Computed values

Calculations on a C atom (bonded to 3 H and N; C-N 1.45 Å; one of 8 alike) of intact adsorbed Ta(NMe2)5 on bare alpha-Al2O3 (0001) (areal coverage of 0.73 per square nanometer) with r2SCAN ΔSCF on r2SCAN+rVV10 geometries (remark: not checked against measurements; partly dissociated, with a bond stretched by over 18%; at best metastable, as a reacted form is lower) yield a C 1s binding energy shift with respect to C bonded to 3 H and N in gaseous pentakis(dimethylamido)tantalum of -0.04 eV, an initial-state part of the C 1s shift (relative to C bonded to 3 H and N in gaseous Ta(NMe2)5) of 1.05 eV and a final-state (screening) part of the C 1s shift (relative to C bonded to 3 H and N in gaseous Ta(NMe2)5) of -1.09 eV. With PBEsol ΔSCF on r2SCAN+rVV10 geometries, we obtain for a C atom (in C2H5Zn; bonded to 2 H, C and Zn) of the adsorbed product of the step O-H* + ZnEt2 → O-ZnEt* + C2H6 on Ge(100)-(2×1), with one OH and one H on each dimer, and every OH on the same side of the row (coverage 0.78 per nm²) (remark: not checked against measurements; the product may have lower forms) a C 1s core-level shift vs. C bonded to 2 H, C and Zn in gas-phase ZnEt2 of -1.04 eV. Calculations on a C atom (in C5H16NSi2; bonded to 3 H and Si; one of 5 alike) of reacted SiMe3(NHSiMe3) (split into C5H16NSi2 (on N and Si) and CH3 (on Si)) on clean (0001) surface of β-Si3N4 (areal coverage of 0.67 per square nanometer) with r2SCAN ΔSCF on r2SCAN+rVV10 geometries (remark: not checked against measurements; the surface is metastable, as it has a lower form; other products may be lower) yield a core-level C 1s binding-energy shift (relative to C bonded to 3 H and Si in gaseous SiMe3(NHSiMe3)) of 0.36 eV, an initial-state part of the C 1s shift (relative to C bonded to 3 H and Si in gaseous SiMe3(NHSiMe3)) of 1.45 eV and a final-state (screening) part of the C 1s shift (relative to C bonded to 3 H and Si in gaseous SiMe3(NHSiMe3)) of -1.09 eV. With RPBE ΔSCF on r2SCAN+rVV10 geometries, we obtain for a C atom (bonded to H and 2 C, and to Ta of the surface; one of 2 alike) of intact adsorbed HfCp(NMe2)3 on bare Ta(110) (coverage 0.81 per nm²) (remark: not checked against measurements; partly dissociated, with a bond stretched by over 18%) a core-level C 1s binding-energy shift (relative to C bonded to H, 2 C and Hf in gaseous HfCp(NMe2)3, after adding the adsorbate-free surface's work function) of -0.54 eV. With r2SCAN ΔSCF on r2SCAN+rVV10 geometries, we obtain for a C atom (in C2H6N; bonded to 3 H and N; C-N 1.42 Å) of reacted HfCp(NMe2)3 (split into C9H17HfN2 (on Al and N) and C2H6N (on Al)) on bare AlN(10-10) (coverage 0.59 per nm²) (remark: not checked against measurements; other products may be lower) a binding-energy shift of the C 1s photoelectron line from that of C with 3 H and one N as bonded neighbours in the gaseous HfCp(NMe2)3 precursor of -0.29 eV, an initial-state term of the carbon 1s core-level shift (CLS), taking carbon bonded to 3 H and N in an isolated (C₅H₅)Hf[N(CH₃)₂]₃ molecule as zero of 1.06 eV and a final-state contribution to the C 1s core-level shift relative to C bonded to 3 H and N in gas-phase HfCp(NMe2)3 of -1.35 eV. Calculations on a C atom (bonded to 3 H and Zn; one of 2 alike) of intact adsorbed ZnMe2 on Ru(0001) slab with an ordered (2×2) overlayer of O adatoms in threefold hcp positions (¼ monolayer) (areal coverage of 0.99 per square nanometer) with r2SCAN ΔSCF on r2SCAN+rVV10 geometries (remark: not checked against measurements; at best metastable, as a reacted form is lower) yield a ΔBE C 1s + φ (ref. C bonded to 3 H and Zn in gaseous ZnMe2, φ of the adsorbate-free surface) of -1.55 eV, an initial-state part of the C 1s shift (relative to C bonded to 3 H and Zn in gaseous ZnMe2, after adding the adsorbate-free surface's work function) of 1.01 eV and a final-state (screening) part of the C 1s shift (relative to C bonded to 3 H and Zn in gaseous ZnMe2, after adding the adsorbate-free surface's work function) of -2.56 eV. With RPBE ΔSCF on r2SCAN+rVV10 geometries, we obtain for a C atom (in CO; bonded to O, and to Al of the surface) of the adsorbed product of the step Co(C5H5)(CO)* → Co(C5H5)* + CO* (earlier: CoCp(CO)2 dissociates at its bond to CO) on pristine aluminum (111) substrate (areal coverage of 0.91 per square nanometer) (remark: not checked against measurements; the product may have lower forms) a C 1s binding energy shift vs. C bound to O and Co in gaseous CpCo(CO)2 (adsorbate-free surface's work function added) of -3.03 eV. With PBEsol ΔSCF on r2SCAN+rVV10 geometries, we obtain for a C atom (bonded to O and 2 C; one of 2 alike) of intact adsorbed 2,2,6,6-tetramethyl-3,5-heptanedione (enol) on hydroxylated (-111) surface of monoclinic HfO2 with 2.3 terminal and 2.3 bridging OH groups per nm² (areal coverage of 0.57 per square nanometer) (remark: not checked against measurements; at best metastable, as a reacted form is lower; less sure, as electrons probably drifted into a level that the hole pulls down) a core-level C 1s binding-energy shift (relative to C bonded to O and 2 C in gaseous Hthd, a mean over 2 such atoms) of 0.13 eV. With HSE06 ΔSCF on r2SCAN geometries, we obtain for an Au interstitial defect (Au(i)) in 4H-SiC in P6_3mc (4H polytype, charge -1, on the Si site with 4 C at 1.88 to 1.89 Å, atom: C with 3 Si at 1.81 to 1.82 Å and 1 Au at 2.07 Å, 2.1 Å from the defect) (remark: such values missed their lab check) a C 1s XPS chemical shift vs. the equivalent site in the defect-free crystal of -1.25 eV and a C 1s core-level binding energy shift relative to the average over C sites in the perfect crystal of -1.28 eV. Calculations on a C atom (bonded to 2 C and F, and to Mg of the surface) of intact adsorbed hexafluorobutadiene on pristine MgO (100) facet (areal coverage of 0.71 per square nanometer) with PBEsol ΔSCF on r2SCAN+rVV10 geometries (remark: not checked against measurements; at best metastable, as a reacted form is lower) yield a core-level C 1s binding-energy shift relative to C bonded to 2 C and F in gaseous C4F6 of -3.84 eV. Calculations on a C atom (bonded to H and 2 C, and to Mo of the surface; C-C 1.44 to 1.46 Å, C-surface Mo 2.20 Å; one of 3 alike) of intact adsorbed PhSH on bare Mo(110) (coverage 0.89 per nm²) with PBEsol ΔSCF on r2SCAN+rVV10 geometries (remark: not checked against measurements; at best metastable, as a reacted form is lower) yield a core-level C 1s binding-energy shift (relative to C bonded to H and 2 C in gaseous PhSH, a mean over 3 such atoms, after adding the adsorbate-free surface's work function) of -1.42 eV. Calculations on a C atom (bonded to 2 H and 2 C; one of 2 alike) of intact adsorbed Ru(EtCp)2 on hydroxylated monoclinic ZrO2(-111) surface (4.5 bridging OH/nm²) (areal coverage of 0.75 per square nanometer) with HSE06 ΔSCF on r2SCAN+rVV10 geometries (remark: not checked against measurements) yield a core-level C 1s binding-energy shift (relative to C bonded to 2 H and 2 C in gaseous Ru(EtCp)2) of -0.49 eV. With r2SCAN ΔSCF on r2SCAN+rVV10 geometries, we obtain for a C atom (bonded to 3 H and C; one of 2 alike) of intact adsorbed ZnEt2 on amorphous InGaZnO4 with 6.9 OH per nm² (coverage 0.43 per nm²) (remark: not checked against measurements; one small patch, and a learned potential made the glass; the surface is metastable, as it has a lower form) a core-level C 1s binding-energy shift relative to C bonded to 3 H and C in gaseous ZnEt2 of -1.27 eV, an initial-state part of the C 1s shift (relative to C bonded to 3 H and C in gaseous ZnEt2) of -0.02 eV and a final-state C 1s core-level shift contribution relative to the C bonded to 3 H and C in free ZnEt2 molecules of -1.25 eV. With PBEsol ΔSCF on r2SCAN+rVV10 geometries, we obtain for a C atom (in a molecule with no bond to the surface; bonded to 3 H and C) of intact adsorbed Si(nPr)(OMe)3 on α-cristobalite SiO2(101) surface with 2.4 OSi(CH3)3 and 2.4 OH groups per nm² (areal coverage of 0.61 per square nanometer) (remark: not checked against measurements; one of several forms of this termination) a core-level C 1s binding-energy shift (relative to C bonded to 3 H and C in gaseous Si(nPr)(OMe)3) of -0.37 eV. Calculations on a C atom (in C2H6Al; bonded to 3 H and Al; C-Al 1.95 Å) of the adsorbed product of the step AlMe3 → AlMe2* + Me* on bare GaAs(110) (coverage 0.74 per nm²) with HSE06 ΔSCF on r2SCAN+rVV10 geometries (remark: not checked against measurements; the product may have lower forms) yield a C 1s BE shift from the vapor-phase AlMe3 value for C with bonds to 3 H and Al of -1.16 eV. With PBEsol ΔSCF on r2SCAN+rVV10 geometries, we obtain for a C atom (in C9H21O3Ti; bonded to H, O and 2 C; one of 3 alike) of the adsorbed product of the step N-H* + Ti(OiPr)4 → N-Ti(OiPr)3* + iPrOH on TiN(111), with a full layer of NH in the places of the next N (coverage 1.08 per nm²) (remark: not checked against measurements; an idealized termination; the product may have lower forms; the hole is probably overscreened in this small cell) a core-level C 1s binding-energy shift (relative to C bonded to H, O and 2 C in gaseous Ti(OiPr)4, after adding the adsorbate-free surface's work function) of -1.46 eV. With r2SCAN ΔSCF on r2SCAN+rVV10 geometries, we obtain for a C atom (in CH3; bonded to 3 H, and to Pd of the surface; one of 2 alike) of reacted InMe3 (split into CH3In (on Pd) and 2 × CH3 (on Pd)) on bare Pd(111) (coverage 0.95 per nm²) (remark: not checked against measurements; other products may be lower) a work-function-corrected C 1s BE shift (adsorbate-free surface Φ added) relative to C coordinated to 3 H and one In in trimethylindium (TMI) vapor of -1.18 eV, an initial-state part of the C 1s shift (relative to C bonded to 3 H and In in gaseous InMe3, after adding the adsorbate-free surface's work function) of 1.69 eV and a final-state (screening) part of the C 1s shift (relative to C bonded to 3 H and In in gaseous InMe3, after adding the adsorbate-free surface's work function) of -2.87 eV. With r2SCAN ΔSCF on r2SCAN+rVV10 geometries, we obtain for a C atom (in C2H6N; bonded to 3 H and N; one of 2 alike) of reacted Sn(NMe2)4 (split into C6H18N3Sn (on Cu) and C2H6N (on Cu)) on bare Cu(111) (coverage 0.67 per nm²) (remark: not checked against measurements; other products may be lower) a C 1s BE shift vs. C bonded to 3 H and N in Sn(NMe2)4(g) (WF of adsorbate-free surface added) of -1.16 eV, a C 1s core-level shift excluding final-state screening (vs. C coordinated to 3 H and one N in Sn(NMe2)4 gas, adsorbate-free substrate work function added) of 1.14 eV and a final-state (screening) part of the C 1s shift (relative to C bonded to 3 H and N in gaseous Sn(NMe2)4, after adding the adsorbate-free surface's work function) of -2.30 eV. With HSE06 ΔSCF on r2SCAN+rVV10 geometries, we obtain for a C atom (bonded to 3 H and N; one of 6 alike) of intact adsorbed SiH(NMe2)3 on bare, unpassivated (101) surface of the anatase polymorph of TiO2 (areal coverage of 0.86 per square nanometer) (remark: not checked against measurements; at best metastable, as a reacted form is lower) a C 1s core-level shift relative to C bonded to 3 H and N in gas-phase SiH(NMe2)3 of -0.23 eV. With HSE06 ΔSCF, we obtain for a C atom (bonded to 1 C at 1.53 Å and 3 Si at 1.94 to 1.99 Å; 1.7 Å from the defect's centre; 5.4 Å into the 4H-SiC from the interface) at a Si vacancy (charge +2; 5.3 Å into the 4H-SiC from the interface) in a stack of SiO2 on a 4H-SiC(11-20) substrate (remark: atoms' shifts narrowly missed their lab check; one small model of the interface; atoms move off their sites) a C 1s binding energy minus its average over interior sites of the 4H-SiC without the defect of 1.79 eV. Calculations on a C atom (bonded to 3 H and N; C-N 1.44 Å) of intact adsorbed Al(NMe2)3 on bare Ir(111) (coverage 0.98 per nm²) with RPBE ΔSCF on r2SCAN+rVV10 geometries (remark: not checked against measurements) yield a core-level C 1s binding-energy shift (relative to C bonded to 3 H and N in gaseous Al(NMe2)3, after adding the adsorbate-free surface's work function) of -0.90 eV. With HSE06 ΔSCF on r2SCAN+rVV10 geometries, we obtain for a C atom (in C4H10AlO; bonded to 3 H and Al) of reacted AlMe2(OiPr) (split into C4H10AlO (on Ga and N) and CH3 (on Ga)) on bare GaN(10-10) (coverage 1.01 per nm²) (remark: not checked against measurements; other products may be lower) a C 1s XPS chemical shift vs. gas-phase DMAI (its C bonded to 3 H and Al) of -0.85 eV. Calculations on a C atom (bonded to H, 2 C and Ru, and to W of the surface) of intact adsorbed (benzene)(1,3-cyclohexadiene)ruthenium on pristine tungsten (110) substrate (areal coverage of 0.88 per square nanometer) with PBEsol ΔSCF on r2SCAN+rVV10 geometries (remark: not checked against measurements; partly dissociated, with a bond stretched by over 18%) yield a core-level C 1s binding-energy shift (relative to C bonded to H, 2 C and Ru in gaseous Ru(C6H6)(chd), a mean over 6 such atoms, after adding the adsorbate-free surface's work function) of -0.91 eV. Calculations on a C atom (in CH3; bonded to 3 H, and to Si of the surface) of reacted AlMe3 (split into C2H7AlO (with OH from the slab, with no bond to the surface) and CH3 (on Si)) on (100) surface of Si0.5Ge0.5 with each dimer capped by OH at silicon and H at germanium, the groups alternating sides along the row (areal coverage of 0.82 per square nanometer) with r2SCAN ΔSCF on r2SCAN+rVV10 geometries (remark: not checked against measurements; one random arrangement of the alloy; other products may be lower) yield a C 1s BE shift from the vapor-phase AlMe3 value for C with bonds to 3 H and Al of -0.91 eV, an initial-state C 1s binding-energy shift vs. C bound to 3 H and Al in gas-phase trimethylaluminum of 1.07 eV and a final-state (screening) contribution to the C 1s core-level shift relative to C bonded to 3 H and Al in gaseous AlMe3 of -1.98 eV.